Simulation summary

## PbSnSSe (space group Cm)
rev-vdW-DF2 results
formation energy per atom: -0.54 eV atom⁻¹

## Ti2PSe2, sheet
HSE06+D3(BJ) results
work function φ: 5.34 eV

## CdZnSn2Te4 (space group P3m1), 1 + 1 superlattice
rev-vdW-DF2 results
formation energy per atom: -0.19 eV atom⁻¹

## GaInP2 (space group P3m1), 3 + 3 superlattice
MACE-MPA-0+D3(BJ) (machine-learned potential) results
VRH shear modulus G: 33.30 GPa
Hill-averaged Young's modulus: 86.84 GPa
Poisson's ratio (Voigt–Reuss–Hill average): 0.304
empirically predicted hardness HV: 5.028 GPa
longitudinal wave velocity of the polycrystalline aggregate: 5.169 km s⁻¹
aggregate shear-wave velocity VS: 2.744 km s⁻¹

## SnNiGd (space group P6_3/mmc)
r²SCAN results
average DOS within approximately ±0.4 eV of the Fermi level: 0.604 states/eV per atom
spin polarization ratio near the Fermi energy: 8.95 %
largest atomic spin magnetic moment: 6.821 μ_B

## CrFeIrPt (space group Pmm2), 1 + 1 superlattice
BEEF-vdW results
remark: not the ground state
net magnetic moment μ: 1.47 μB per atom

## Ni4BC (space group P-3m1), 2 + 2 superlattice
SevenNet-0 (machine-learned potential) results
formation energy per atom: 0.16 eV atom⁻¹

## Al3Zr2 (space group Fdd2)
BEEF-vdW results
average DOS within approximately ±0.4 eV of the Fermi level: 0.597 states/eV per atom

## Sn2Sb2O4ICl (space group Amm2)
r²SCAN results
hole effective mass mh* harmonically averaged over directions: 2.906 m0

## CoPt2NiAl4 (space group Pmmm)
PBEsol+SOC results
net magnetic moment μ: 0.09 μB per atom

## Sn2Pd5Ag5 (space group Pmmm), 1 + 1 superlattice
LAK results
remark: doubtful
index of refraction at 589 nm: 1.855

## Ta2V (space group P4/mmm)
PBEsol results
formation energy per atom: 0.03 eV atom⁻¹